First-principles data

## 4H-SiC [P63mc], Ga on Si's site next to S on C's site, 4H polytype, charge 0, spin 1/2, on the hexagonal site of C and the hexagonal site of Si, about C1 symmetry, nucleus: Si with 4 C at 1.87 to 1.89 Å, 3.1 Å from the atom with the most spin
PBEsol on HSE06 geometries results
remark: may not be the lowest state of this charge; the cell is far too small for this state; sensitive to the k-mesh; rough, as it's sensitive to the k-mesh; the isotropic part lacks core polarization
A_iso(²⁹Si): -35.5 MHz
silicon-29 dipolar hyperfine coupling constant (A∥ − A_iso)/2: -1.13 MHz